DFT results

formula; case; method; remark; core-level C 1s binding-energy shift (relative to C bonded to 2 H and 2 C in gaseous EtCOOH) [eV]
α-cristobalite SiO2(101) with 4.9 single silanols per nm²; "C atom (in a molecule with no bond to the surface; bonded to 2 H and 2 C) of intact adsorbed EtCOOH, coverage 0.61 per nm²"; PBEsol ΔSCF on r2SCAN+rVV10 geometries; not checked against measurements; -0.36